Simulation summary

crystal  symmetry  case  theory  remark  result
monoclinic Pt<sub>2</sub>Ag  P2/m  -  LDA  -  density of states within about 0.4 eV of the Fermi energy 0.965 states/eV per atom
orthorhombic NiB  Cmcm  germanium on the nickel site, 1 out of 12  AM05  -  density of states within about 0.4 eV of the Fermi energy 0.429 states/eV per atom
monoclinic Ti<sub>2</sub>Zr<sub>2</sub>Se<sub>7</sub>Te  Pm  -  LDA  -  density of states within about 0.4 eV of the Fermi energy 0.320 states/eV per atom
cubic Cu<sub>5</sub>O<sub>8</sub>  F-43m  -  r2SCAN  doubtful  density of states within about 0.4 eV of the Fermi energy 0.497 states/eV per atom; near-E<sub>F</sub> spin polarization 87.74 %; Voigt–Reuss–Hill shear modulus 37.47 GPa; VRH-averaged elastic modulus E 102.7 GPa; elastic stiffness c11 162.9 GPa; elastic stiffness c12 117.7 GPa
tetragonal La<sub>2</sub>Ni<sub>3</sub>AuAs<sub>4</sub>  P-4m2  -  r2SCAN  -  density of states within about 0.4 eV of the Fermi energy 0.436 states/eV per atom
Ca2Au3InAl4  P-4m2  -  HSE06  -  density of states within about 0.4 eV of the Fermi energy 0.334 states/eV per atom
orthorhombic RuRh<sub>2</sub>NiAl<sub>4</sub>  Amm2  neutral aluminum vacancy (site 1 of 2), cell size N<sub>atoms</sub> = 32  PBEsol  -  density of states within about 0.4 eV of the Fermi energy 0.223 states/eV per atom
Mo4NiCuAl10  Pmmm  -  HSE06  -  density of states within about 0.4 eV of the Fermi energy 0.260 states/eV per atom
Ba4IrCuZn2  P-6m2  neutral Ba vacancy (next to 3 Ir and 3 Zn), 32-atom cell  r2SCAN  -  density of states within about 0.4 eV of the Fermi energy 0.673 states/eV per atom
tetragonal Hf<sub>6</sub>TiN<sub>7</sub>  I4/mmm  zirconium on the hafnium site (site 1 of 3), x_Zr = 8.33%  r2SCAN+D3(BJ)-ATM  -  density of states within about 0.4 eV of the Fermi energy 0.325 states/eV per atom
tetragonal MgPd<sub>2</sub>Ag  P4/mmm  -  r2SCAN+rVV10  doubtful: the average over energy may be far from the value at the Fermi level itself, and can even change the other way  density of states within about 0.4 eV of the Fermi energy 0.321 states/eV per atom
A15 V<sub>3</sub>Al  -  indium on the aluminum site, 1 out of 8  r2SCAN  -  density of states within about 0.4 eV of the Fermi energy 1.366 states/eV per atom
cubic Ta<sub>3</sub>Ru  Fm-3m  neutral tantalum vacancy (next to 4 Ru and 4 Ta), cell size N<sub>atoms</sub> = 32  r2SCAN  -  density of states within about 0.4 eV of the Fermi energy 0.731 states/eV per atom
L12 AuCu<sub>3</sub>  Pm-3m  cadmium on the copper site, 1 out of 24  r2SCAN+SOC  doubtful  density of states within about 0.4 eV of the Fermi energy 0.286 states/eV per atom
hexagonal Co<sub>11</sub>Cu<sub>3</sub>  P-6m2  gold on the copper site (site 1 of 2), x_Au = 11.1%  r2SCAN  -  density of states within about 0.4 eV of the Fermi energy 0.745 states/eV per atom; near-E<sub>F</sub> spin polarization -64.02 %; net spin magnetisation per cell 58.88 μB; maximum local spin moment 1.964 μB
RuCo2Ni3Al6  Pmm2  neutral Ru-on-Co antisite (next to 8 Al, 3 Co and 3 Ni), 24-atom cell  vdW-DF2  -  density of states within about 0.4 eV of the Fermi energy 0.386 states/eV per atom; near-E<sub>F</sub> spin polarization 0.73 %